Calculated properties

With CCSD(T)//ωB97X-D3(BJ), we obtain for the gas-phase dissociative ionization e⁻ + BMe(OEt) → BMe⁺ + OEt + 2 e⁻ (remark: not checked against measurements; a structure keeps a stray imaginary mode) a thermodynamic energy threshold E_thr at 0 K of 13.46 eV.